r2SCAN+U predicts that BaMnFe3ScO8 in P3, No. 143 has a highest magnetic moment on any atom of 3.83 μB, a magnetisation μ0M of 0.00 T and a min(E_non-FM) − EFM of -258 meV per magnetic atom. DFT-r2SCAN gives Mg2CrAu in P4/mmm, No. 123 a highest magnetic moment on any atom of 3.24 μB, a magnetisation μ0M of 0.04 T and an absolute DOS spin polarization at EF of 2 %. DFT-r2SCAN predicts that DyLu2Co9 in R-3m, No. 166 (remark: 4f moments left out) has a highest magnetic moment on any atom of 1.86 μB, a magnetisation μ0M of 0.87 T, an absolute DOS spin polarization at EF of 61 % and a min(E_non-FM) − EFM of 63 meV per magnetic atom. DFT-r2SCAN gives Zr2CrMn2Pd13 in P-62m, No. 189 (remark: the magnetic order is undecided) a highest magnetic moment on any atom of 4.01 μB, a magnetisation μ0M of 0.18 T, an absolute DOS spin polarization at EF of 13 % and a min(E_non-FM) − EFM of -347 meV per magnetic atom. r2SCAN+rVV10 predicts that PtVSbS6 in P2/c, No. 13 has a highest magnetic moment on any atom of 1.48 μB, a magnetisation μ0M of 0.00 T and a min(E_non-FM) − EFM of -74 meV per magnetic atom. r2SCAN+rVV10 gives BiScIrO6 in P212121 a highest magnetic moment on any atom of 0.45 μB, a magnetisation μ0M of 0.00 T, an absolute DOS spin polarization at EF of 0.00 % and a min(E_non-FM) − EFM of -29 meV per magnetic atom. DFT-r2SCAN gives V6WO12 in R-3, No. 148 a highest magnetic moment on any atom of 1.45 μB, a magnetisation μ0M of 0.00 T and a min(E_non-FM) − EFM of -5 meV per magnetic atom. DFT-r2SCAN gives Na2Mn2GeO5 in Pnma, No. 62 a highest magnetic moment on any atom of 3.89 μB, a magnetisation μ0M of 0.00 T and a min(E_non-FM) − EFM of -104 meV per magnetic atom. DFT-r2SCAN gives Mo2SiO5 in I41/amd, No. 141 a highest magnetic moment on any atom of 1.55 μB, a magnetisation μ0M of 0.00 T and a min(E_non-FM) − EFM of -153 meV per magnetic atom. r2SCAN+rVV10 gives RuSi2O7 in P1 (remark: the magnetic order is undecided) a highest magnetic moment on any atom of 1.10 μB and a magnetisation μ0M of 0.05 T. DFT-r2SCAN gives Nb4MnC4 in I4/m, No. 87 a highest magnetic moment on any atom of 3.09 μB, a magnetisation μ0M of 0.00 T, an absolute DOS spin polarization at EF of 0.00 % and a min(E_non-FM) − EFM of -30 meV per magnetic atom. r2SCAN+rVV10 predicts that NiTeSe5 in P1, No. 1 has a highest magnetic moment on any atom of 1.21 μB and a magnetisation μ0M of 0.00 T.